PBEsol predicts that neutral antisite palladium on the germanium sublattice (Pd_Ge) (site 1 of 3) in tetragonal Ge₄La₂Pd₃Ti (space group No. 115) (30-atom host supercell, chemical potentials taken from the elemental phases) has a defect formation enthalpy ΔH_f of 0.68 eV.

rVV10+SOC gives a 2D sheet of rhombohedral manganese disulfide (MnS₂) (space group No. 166) (1L) a DOS within ~0.2 eV of E_F of 0.285 states/eV per atom, a maximum local spin moment of 2.846 μ_B and a largest orbital moment magnitude on any atom of 0.001 μ_B.

PET-OMAD-S (machine-learned potential) gives phosphorus at the indium position (P_In) in tetragonal silver indium sulfide (on 1 of 8 sublattice sites) a substitution energy E_sub of 2.33 eV.

rev-vdW-DF2 gives a film, in (100) orientation, of Ge₂LaPdSi (~11 Å thick, indexed on the ordered crystal's axes) a workfunction of 3.97 eV.

HSE06 predicts that Sb substituting for Bi in Bi2SiO5 (space group Cmc21) (1 in 8) has a lattice constant a of 15.37 angstrom, a unit-cell edge length b of 5.483 angstrom, a cell parameter along the c axis of 5.351 angstrom, a mean distance between the dopant and its 6 nearest neighbours of 2.365 angstrom and a ΔV/V (per-atom volumes) of 0.059 %.

HSE06 gives tetragonal Ga₃MgPt (space group No. 107) a DOS within ~0.4 eV of E_F of 0.285 states/eV per atom.

Experiment gives GaSb (F-43m) a density of 5.6137 g/cm³ (single crystal, 298 K). r²SCAN gives B1 gallium antimonide a lattice constant a of 5.737 angstrom, a density ρ of 6.736 g/cm3, a mean nearest-neighbour distance of 2.868 angstrom and an average distance between Ga and its 6 nearest neighbours of 2.868 angstrom.

PBEsol predicts that a neutral B vacancy in Cr5B2Ge (space group I4/mcm) (32-atom cell) has a DOS within ~0.4 eV of E_F of 1.017 states/eV per atom.

r²SCAN gives a neutral Fe vacancy (site 2 of 3) in Ti4Fe3Pd (space group P4/mmm) (32-atom cell, from the pure elements) (remark: doubtful) a defect formation enthalpy ΔH_f of 1.27 eV.

PET-OMat-S (machine-learned potential) predicts that I substituting for Cl (6-fold site) in Cs2ScCl5 (space group P4/mmm) (1 in 20) has a substitution energy E_sub of 1.67 eV.

r2SCAN+rVV10 predicts that the (112̄0) surface of trigonal lithium hexafluorozirconate (film thickness 10.0 Å) (remark: doubtful: the cell isn't fully relaxed) has an ionization potential (IP) of 8.99 eV.

MVS predicts that arsenic at the aluminum position (As_Al) (3-fold site) in D011 nickel trialuminide (on 1 of 24 sublattice sites) has a DOS within ~0.4 eV of E_F of 0.242 states/eV per atom.

PBEsol predicts that the (1 0 0) surface of orthorhombic FeLaSi₂ (space group No. 63) (film thickness 8.2 Å) has a magnetic moment per atom of 0.19 Bohr magnetons per atom.

HSE06 gives the (0 1 0) surface of monoclinic BiMnSe₃ (space group No. 11) (film thickness 3.6 Å) a magnetic moment per atom of 0.80 Bohr magnetons per atom.

PBEsol+DMFT gives a neutral zirconium-site vacancy (V_Zr) in tetragonal CrN₅Ti₂Zr₂ (space group No. 139) (simulation box of 50 atoms) a highest long-lived on-site d-electron moment in the paramagnetic (PM) phase of 3.120 μ_B and a largest equal-time local magnetic moment of any d shell of 3.356 μ_B.

r²SCAN predicts that cadmium at the niobium position (Cd_Nb) in double perovskite strontium aluminum niobate (on 1 of 4 sublattice sites) has a lattice constant a of 7.834 angstrom, a mean distance between the dopant and its 6 nearest neighbours of 2.123 angstrom and a ΔV/V (per-atom volumes) of 1.811 %.

LDA predicts that FeGeOS (space group P212121) has a magnetic moment per atom of 0.30 Bohr magnetons per atom.

PBEsol gives the (11-20) surface of CdZnSe2 (space group R3m) (10.3 Å film) an ionization potential (IP) of 5.66 eV.

r²SCAN predicts that a neutral titanium-site vacancy (V_Ti) (next to 3 O) in tetragonal CO₄Ti₈ (space group No. 115) (26-atom host supercell, chemical potentials taken from the elemental phases) has a defect formation enthalpy ΔH_f of 1.66 eV.

r2SCAN+rVV10 predicts that the (112̄0) surface of hexagonal As₂CuPdSr₂ (space group No. 187) (film thickness 8.4 Å) has a DOS within ~0.2 eV of E_F of 0.499 states/eV per atom.

r²SCAN predicts that MgY2Sn9 (space group P4/mmm) has a lattice constant a of 4.668 angstrom and a cell parameter along the c axis of 14.18 angstrom.

r²SCAN predicts that antimony at the cobalt position (Sb_Co) (6-fold site) in cubic Co₇Ge₆Ti₄ (space group No. 229) (on 1 of 14 sublattice sites) has a DOS within ~0.4 eV of E_F of 0.631 states/eV per atom, a spin polarization P close to the Fermi level of -3.69 % and a maximum local spin moment of 1.323 μ_B.

r2SCAN+SOC gives the (1 0 0) surface of tetragonal BaGa₄ (space group No. 139) (film thickness 13.6 Å) a computed band gap of 0.00 eV.

HSE06+D3 predicts that a 2D sheet of monoclinic HgSe₂Te (space group No. 12) (layer count 3) has a CBM depth below vacuum of 4.16 eV.